First-principles data

Compound  Space group  System  Method  Remark  Result
antifluorite Li2O  -  neutral O vacancy defect, 48-site supercell, μ_Li at the Li-rich limit  optB88-vdW  -  formation energy 1.1 eV
GaAs  -  neutral antisite As on the Ga sublattice, cell size N_atoms = 54  PBE  -  mean outward shift of the defect site's first shell of neighbours 0.105 Å; largest shift of a host atom 0.105 Å
NiAgCu2  P21/m  (010) surface, 6.6 Å film  PBEsol  -  surface energy 1.6 J/m2
Hf2W2C3  R-3m  N substituting for C (next to 3 Hf and 3 W), 1 in 12  PBE  -  lattice constant a 3.169 Å; lattice constant c 30.82 Å; mean distance from the doped site to its 6 nearest neighbours 2.234 Å; change in volume per atom -0.188 %
TiTa3  Fm-3m  neutral H at an interstitial site, cell size N_atoms = 32  r2SCAN  doubtful: the result may have an error that comes from the set-up or the analysis  density of states within about 0.4 eV of the Fermi level 1.425 states/eV per atom
orthorhombic BaF2  -  (010) facet, 8.2 Å thin film  PBE  -  mean distance to the nearest neighbour 2.585 Å; distance between the film's outermost nuclei 6.758 Å; shortest distance between two atoms 2.552 Å
ordered Nb0.5Ta0.5VO4  Pm  -  PBE  -  density of states within about 0.4 eV of the Fermi level 0.397 states/eV per atom; spin polarisation near the Fermi level 75.13 %; largest spin moment on one atom 1.766 μB
Pt  -  -  LDA  doubtful  density of states within about 0.4 eV of the Fermi level 1.503 states/eV per atom